| Crystal | System | Method | Remark | Result |
|---|---|---|---|---|
| rocksalt magnesium monoxide | substitutional Pd on the Mg site | r2SCAN with HSE06 band edges | less sure for a partly filled d or f shell; the host's gap may be too narrow | (-/2-) CTL above the VBM 5.96 eV; (-/2-) CTL below the CBM 0.58 eV |
| electron-impact cracking of GaCl₃(OH₂) gas to GaCl₂(OH₂)⁺ + Cl + 2e⁻ | - | PBE0-D3(BJ)//ωB97X-D3(BJ) | not checked against measurements | thermodynamic energy threshold E_thr at 0 K 11.27 eV |
| elementary step SiFN(CH₃)₂* → N(CH₃)₂* + SiF* on Ni-terminated δ-phase Ni₂Si(100) (b < a < c setting) | - | harmonic transition-state theory on r2SCAN+rVV10//rev-vdW-DF2 | the same calculation in rev-vdW-DF2 missed its lab check on barriers | log10 k_fwd (s⁻¹) at 200 °C 0.2; log10 k_fwd (s⁻¹) at 300 °C 2.5; log10 k_fwd (s⁻¹) at 400 °C 4.1; log10 of the backward rate constant in site⁻¹ s⁻¹ at 300 °C and unit coverages 8.2 |
| wurtzite-type AlN with gallium substituted on 83.3% of the cation sites | σ = 0, Ga₄₀Al₈N₄₈ SQS (one configuration), homogeneous P reversal, wurtzite → h-BN-like → inverted wurtzite | DFT (r2SCAN) | - | Ps = ΔP/2 along the c axis 134.2 μC cm⁻² |
| a free-standing (011) film of 8 cation layers cut from polar orthorhombic (Pca21) ZrO2 | polar axis c, with 1 × (O replaced by N on the positive face and H⁺ added on the negative face) per 38 Å² cell | PBEsol on r2SCAN+rVV10 geometries | not checked against measurements; sensitive to the arrangement of H | vacuum level on the side the polarization points toward minus that on the opposite side 0.19 eV |
| an isolated pair of neutral Mn and Hf atoms | lowest electronic state found, classical scattering by the repulsive part of the potential, Hf striking Mn at rest, by laboratory energy | scalar-relativistic r2SCAN | not checked against measurements | −(1/N)(dE/dx)_n at E = 425 eV 578 eV Å²; −(1/N)(dE/dx)_n at E = 1275 eV 1160 eV Å²; −(1/N)(dE/dx)_n at E = 4249 eV 2280 eV Å²; −(1/N)(dE/dx)_n at E = 12747 eV 3770 eV Å² |
| nitrided SiO2 on the polar faces of 4H-SiC | Si atom (bonded to 4 O at 1.61 to 1.65 Å; 2.8 Å from the defect's centre; 2.1 Å into the amorphous SiO2 from the interface at the C face (000-1) of 4H-SiC) at interstitial O (charge 0; 0.5 Å into the 4H-SiC from the interface at the C face (000-1) of 4H-SiC) in a stack | r2SCAN ΔSCF on HSE06 geometries | atoms' shifts narrowly missed their lab check; one small model of the interface; a lower structure may be missing; the frozen core made Si's shifts 12% too large in test molecules | Si 2p core-level shift (CLS) referenced to the same atom in the defect-free cell 0.04 eV |
| amorphous In-Ga-Zn-O (In:Ga:Zn = 2:1:1) | In atom (bonded to 6 O at 2.09 to 2.40 Å), no defects, quench #3 | r2SCAN with semicore states | such values missed their lab check, which had only other elements; a learned potential made the glass | ¹¹⁵In NQCC (C_Q) 257 MHz |